According to r²SCAN, BaNi2Ge2 (I4/mmm) has a heat of formation of -0.5 eV per atom.

At the r²SCAN+rVV10 level, CsNaI2F4 (C2/c) shows a heat of formation of -2.0 eV per atom.

At the r²SCAN level, NaLiZnO2 (sodium lithium zinc oxide) (C2/m, monoclinic) shows a heat of formation of -1.7 eV per atom.

At the r²SCAN+rVV10 level, K2SrBe2F8 (potassium strontium beryllium fluoride) (R-3m, rhombohedral) shows a heat of formation of -3.6 eV per atom.

According to r²SCAN, PbFeO3 (lead iron oxide) (I4mm, tetragonal) has a heat of formation of -1.3 eV per atom.

According to r²SCAN+rVV10, Ho3Rh2Ge3 (holmium rhodium germanide) (Cmcm, orthorhombic) has a heat of formation of -1.1 eV per atom.

At the r²SCAN+rVV10 level, MnCl3 (R-3c) shows a heat of formation of -1.3 eV per atom.

At the r²SCAN level, SrZnNF (R-3m, rhombohedral) shows a heat of formation of -1.8 eV per atom.

At the r²SCAN+rVV10 level, LaScSi (I4/mmm) shows a heat of formation of -0.7 eV per atom.

At the r²SCAN+rVV10 level, ScIn2GaCl6 (scandium indium gallium chloride) (Fm-3m, cubic) shows a heat of formation of -1.5 eV per atom.

According to r²SCAN, Na2NiP (sodium nickel phosphide) (P63/mmc, hexagonal) has a heat of formation of -0.3 eV per atom.

At the r²SCAN level, Ti2ON (R-3m, rhombohedral) shows a heat of formation of -2.3 eV per atom.

According to r²SCAN, Cs2BeTiO4 (Imm2) has a heat of formation of -2.6 eV per atom.

At the r²SCAN level, CaGeTe2 (R-3m, rhombohedral) shows a heat of formation of -0.9 eV per atom.

At the r²SCAN level, Zr3VBe3Si3 (zirconium vanadium beryllium silicide) (Amm2, orthorhombic) shows a heat of formation of -0.6 eV per atom.

According to LDA, YOsGe3 (yttrium osmium germanide) (I4mm, tetragonal) has a heat of formation of -0.5 eV per atom.

At the r²SCAN level, NiPtS2 (Pmna) shows a heat of formation of -0.5 eV per atom.

According to r²SCAN, NaMn2SbSe (I4mm, tetragonal) has a heat of formation of -0.6 eV per atom.

At the r²SCAN level, the Ba-Cu-Hg compound Ba2CuHg (Fm-3m, cubic) shows a heat of formation of -0.2 eV per atom.

At the r²SCAN+rVV10 level, Pr2Pt8B (praseodymium platinum boride) (P-6m2, hexagonal) shows a heat of formation of -0.8 eV per atom.

At the r²SCAN level, BiRhO3 (Cmcm) shows a heat of formation of -1.1 eV per atom.

At the HSE level, matlockite (PbClF) (P4/nmm) shows a heat of formation of -1.8 eV per atom. Experiment gives it a formation enthalpy of -534.7 kJ/mol (298 K).

According to r²SCAN, CaMgNi2N2 (calcium magnesium nickel nitride) (P-4m2, tetragonal) has a heat of formation of -0.6 eV per atom.

At the r²SCAN level, Zn2NBr (Ima2, orthorhombic) shows a heat of formation of -0.5 eV per atom.

At the r²SCAN level, HfZr3 (P63/mmc) shows a heat of formation of 0.1 eV per atom.

According to r²SCAN+rVV10, TiOF (P4/mmm) has a heat of formation of -3.4 eV per atom.

According to r²SCAN, ScMo3B4 (scandium molybdenum boride) (Amm2, orthorhombic) has a heat of formation of -0.6 eV per atom.

At the r²SCAN+rVV10 level, NaGaS2 (sodium gallium sulfide) (I4/mcm, tetragonal) shows a heat of formation of -1.1 eV per atom.

According to HSE, Li2BeSiS4 (I-4) has a heat of formation of -1.2 eV per atom.

At the r²SCAN level, LiScAs (lithium scandium arsenide) (Pnma, orthorhombic) (no spin) shows a heat of formation of -1.1 eV per atom.

According to r²SCAN, CaNb2O4 (Pbcm) has a heat of formation of -2.9 eV per atom.

According to r²SCAN+rVV10, RbNaTe (rubidium sodium telluride) (P4/nmm, tetragonal) has a heat of formation of -1.2 eV per atom.